Computed values

formula; system; theory; remark; result
dehydrated amorphous SiO2 with 1.4 free OH groups per nm² and strained, exposed Si atoms; reaction O-H* + GeH4 → O-GeH3* + H2, 1.45 nm² periodic slab, gas held at 10 Pa; transition-state theory on optB88-vdW//r2SCAN+rVV10; "r2SCAN+rVV10 missed its lab check on sticking probabilities; one patch of a glass that a learned potential made; the slab has a lower form; with estimated vibrations"; "log10(net TOF / s⁻¹) at 150 °C, without competing reactions -16.1; log10(net TOF / s⁻¹) at 250 °C, without competing reactions -12.8; log10(net TOF / s⁻¹) at 350 °C, without competing reactions -10.6; log10(net TOF / s⁻¹) at 450 °C, without competing reactions -8.9"
amorphous Al2O3 with 7.2 OH per nm²; "reaction O-H* + MoO2Cl2 → O-MoO2Cl* + HCl at a full inhibitor layer of butylphosphonic acid (bound by BuPO3H2 + OH* → PC4H10O3* + H2O; 5.4 per nm²), 1.11 nm² cell, gas at 10 Pa"; transition-state theory on HSE06-D3(BJ)//r2SCAN+rVV10; "not checked against measurements; from a constrained structure, not a true saddle; one patch of a glass that a learned potential made; the final products' energy is unknown; the reference layer relaxed to a lower form; the slab has a lower form; with estimated vibrations"; "log10(net TOF / s⁻¹) at 250 °C, without competing reactions -51.3; log10(net TOF / s⁻¹) at 400 °C, without competing reactions -39.9; log10(net TOF / s⁻¹) at 550 °C, without competing reactions -32.6"
a-Si3N4 with 4.3 NH2/nm² and 4.3 NH/nm²; "reaction N-H* + HfCl4 → N-HfCl3* + HCl at a full inhibitor layer of benzenethiol (bound by PhSH + NH2* → C6H5S* + NH3; 3.4 per nm²), 1.16 nm² periodic slab, gas held at 10 Pa"; transition-state theory on ωB97M-V//r2SCAN+rVV10; "not checked against measurements; its edge-sharing tetrahedra may be unusually reactive; one patch of a glass that a learned potential made; the slab has a lower form; with estimated vibrations"; "log10(net TOF / s⁻¹) at 150 °C, without competing reactions -16.8; log10(net TOF / s⁻¹) at 250 °C, without competing reactions -14.0; log10(net TOF / s⁻¹) at 350 °C, without competing reactions -12.0"
bare W(110); reaction C6H6 → C6H5* + H* (by C-H scission), 1.13 nm² cell, gas at 10 Pa; transition-state theory on optB88-vdW//r2SCAN+rVV10; "r2SCAN+rVV10 missed its lab check on sticking probabilities; assumes that the H is carried off"; "log10(net TOF / s⁻¹) at 150 °C, without competing reactions 4.2; log10(net TOF / s⁻¹) at 250 °C, without competing reactions 4.4; log10(net TOF / s⁻¹) at 350 °C, without competing reactions 4.4; log10(net TOF / s⁻¹) at 450 °C, without competing reactions 4.3"